First-principles data

At the transition-state theory on ωB97M-V//r2SCAN+rVV10 level, the reaction O-H* + Si(NCO)4 → O-Si(NCO)3* + HNCO at a full inhibitor layer of (dimethylamino)trimethylsilane (bound by SiMe3(NMe2) + H* → SiC3H9* + C2H7N; 2.8 per nm²), less one molecule per cell, on amorphous SiO<sub>2</sub> with 4.1 OH per 100 Å² of surface (1.45 nm² slab cell, gas phase at 10 Pa) (remark: not checked against measurements; one patch of a glass that a learned potential made; the slab has a lower form; with estimated vibrations) shows an Arrhenius activation energy of the surface reaction starting from the adsorbed state at 250 °C of 1.64 eV, a base-10 logarithm of the unimolecular rate constant from the adsorbed state in s⁻¹ at 250 °C of -4.6, a log k<sub>b</sub> (base 10, backward reaction, s⁻¹) at 250 °C of -3.1 and a lg of the reactive collision probability at the surface at 250 °C of -14.1. According to transition-state theory on r2SCAN+rVV10, the reaction OH* + BuSH → SBu* + H2O (BuSH = butanethiol) on amorphous HfO<sub>2</sub> with 6.7 OH per 100 Å² of surface (1.19 nm² slab cell, gas phase at 10 Pa) (remark: this method missed its lab check on sticking probabilities; one patch of a glass that a learned potential made) has an Arrhenius activation energy of the surface reaction starting from the adsorbed state at 250 °C of 0.51 eV, a base-10 logarithm of the unimolecular rate constant from the adsorbed state in s⁻¹ at 250 °C of 7.7, a log k<sub>b</sub> (base 10, backward reaction, s⁻¹) at 250 °C of 8.9 and a lg of the reactive collision probability at the surface at 250 °C of -1.7. According to transition-state theory on optB88-vdW//r2SCAN+rVV10, the reaction MoCl5 → MoCl4* + Cl* at a full inhibitor layer of pentanenitrile (bound by BuCN → C5H8N* + ½ H2; 2.8 per nm²), less one molecule per cell, on clean TiN(100) (1.78 nm² slab cell, gas phase at 10 Pa) (remark: not checked against measurements; an unconfirmed saddle; its electronic state is in doubt; with estimated vibrations) has an Arrhenius activation energy of the surface reaction starting from the adsorbed state at 400 °C of 0.44 eV, a base-10 logarithm of the unimolecular rate constant from the adsorbed state in s⁻¹ at 400 °C of 9.9, a log k<sub>b</sub> (base 10, backward reaction, s⁻¹) at 400 °C of 8.4 and a log10 of the forward turnover frequency in s⁻¹ at 400 °C, neglecting the reverse reaction of 4.1. At the transition-state theory on rev-vdW-DF2//r2SCAN+rVV10 level, the reaction [C6H5N]H* + Mo(NtBu)2(NMe2)2 → [C6H5N]Mo(NtBu)2(NMe2)* + HNMe2 (Mo(NtBu)2(NMe2)2 = bis(tert-butylimido)bis(dimethylamido)molybdenum) at a full inhibitor layer of aniline (bound by aniline → C6H6N* + ½ H2; 2.7 per nm²), less one molecule per cell, on clean W(110) (1.48 nm² slab cell, gas phase at 10 Pa) (remark: not checked against measurements; with estimated vibrations) shows an Arrhenius activation energy of the surface reaction starting from the adsorbed state at 250 °C of 0.62 eV, a base-10 logarithm of the unimolecular rate constant from the adsorbed state in s⁻¹ at 250 °C of 3.3, a log k<sub>b</sub> (base 10, backward reaction, s⁻¹) at 250 °C of 8.6 and a lg of the reactive collision probability at the surface at 250 °C of -7.5. At the transition-state theory on optB88-vdW//r2SCAN+rVV10 level, the reaction [C6H5N]H* + Cu(hfac)2 → [C6H5N]Cu(hfac)* + Hhfac (Cu(hfac)2 = bis(hexafluoroacetylacetonato)copper) at a full inhibitor layer of aniline (bound by aniline → C6H6N* + ½ H2; 5.4 per nm²) on clean Cu(111) (1.48 nm² slab cell, gas phase at 10 Pa) (remark: not checked against measurements; a lower path may exist; crowded by its periodic images; from a constrained structure, not a true saddle; with estimated vibrations) shows an Arrhenius activation energy of the surface reaction starting from the adsorbed state at 250 °C of 6.30 eV and a base-10 logarithm of the unimolecular rate constant from the adsorbed state in s⁻¹ at 250 °C of -46.7. According to transition-state theory on rev-vdW-DF2//r2SCAN+rVV10, the reaction Ru(tmm)(CO)3 → Ru(tmm)(CO)3* (between the inhibitors; Ru(tmm)(CO)3 = tricarbonyl(trimethylenemethane)ruthenium) at a full inhibitor layer of (dimethylamino)dimethyl(octyl)silane (bound by SiMe2(nOct)(NMe2) → SiC12H28N* + ½ H2; 1.9 per nm²) on clean Ru(0001) (1.57 nm² slab cell, gas phase at 10 Pa) (remark: not checked against measurements; from a constrained structure, not a true saddle; the top may be a constrained point on the way into the layer; with estimated vibrations) has an Arrhenius activation energy of the surface reaction starting from the adsorbed state at 250 °C of 0.61 eV, a base-10 logarithm of the unimolecular rate constant from the adsorbed state in s⁻¹ at 250 °C of 6.2, a log k<sub>b</sub> (base 10, backward reaction, s⁻¹) at 250 °C of -8.5 and a lg of the reactive collision probability at the surface at 250 °C of -4.5.